Computed values

- Cd3BeTe4 (P-43m): a photovoltaic cell's simulation (drift-diffusion, with HSE06's gap and AMSET on r2SCAN's bands) PCE under a 638 nm laser 54.7 %, PV cell fill factor under monochromatic laser light at 638 nm 81 %, Isc per watt of incident laser power at 638 nm 484 mA/W, open-circuit photovoltage under laser excitation at 638 nm 1.39 V
- ScRhTe (F-43m), (110) surface: r2SCAN meta-GGA surface energy per unit area 1.08 J m⁻²
- Zr2CuGe4 (Cmcm): r2SCAN meta-GGA cell volume per atom 17.2 Å³/atom
- alpha-SnO (P4/nmm): r2SCAN+rVV10 incompressibility 46 GPa [measured: bulk modulus = 35 GPa]
- Co9Ge4B2 (I-42m): r2SCAN meta-GGA largest atomic magnetic moment 0.94 μ_B, magnetic polarization J 0.50 T, modulus of the electron spin polarization P(EF) 14 %, energetic preference for ferromagnetism over the lowest-lying alternative ordering 20 meV per magnetic atom
- Li2SbSe3 (P-1): r2SCAN meta-GGA incompressibility 16 GPa
- BaSn2Cl6 (C2/m): r2SCAN+rVV10 cell volume per atom 29.8 Å³/atom
- BeIn2Te4 (I-4): r2SCAN+rVV10 net magnetic moment μ 0.00 Bohr magnetons per atom
- Ti8Nb (C2/m): r2SCAN meta-GGA cell volume per atom 17.5 Å³/atom
- BaCa2As2 (P-3m1): r2SCAN+rVV10 G 23 GPa, E-modulus 58 GPa
- Mn3GeO6 (R3): r2SCAN+U incompressibility 181 GPa
- AgCuCdSiS4 (I-4): HSE06+D3 computed band gap 2.28 eV